DFT results

## (2×1) Si(100) with Br on every dimer atom, one each, etch step (*Si)2SiBr2 → the surface without it + SiBr2(g) (SiBr2 leaving; once the site has reacted with 1 HBr), 1.18 nm² cell
RPBE//r2SCAN+rVV10 results
remark: r2SCAN+rVV10 missed its lab check on barriers; includes the strain of a crowded layer
activation energy E_a: 1.21 eV
reverse barrier from the adsorbed products: 0.41 eV
overall barrier including desorption (largest rise from any state to a later one): 1.21 eV